First-principles data

Task: estimate the r²SCAN result for ordered Sc0.25Al0.75N (Cm).
Answer: DOS effective mass of electrons m_de 0.34 m_0, density of states effective mass of holes m_dh 7.68 m_0, closest approach in energy of the next band to the lowest conduction band in the vicinity of the CBM 0.60 eV, smallest principal value of the conduction-band effective mass tensor 0.32 m_0, electron effective mass in the heaviest direction 0.42 m_0 and abs(E_c↑ − E_c↓) 0.00 eV

Task: estimate the r2SCANh result for chalcopyrite NaPN2.
Answer: ΔE_f -0.8 eV per atom